First-principles data

(111)-oriented Sc2SbS surface (space group Pnma); r2SCAN; work function: 2.94 eV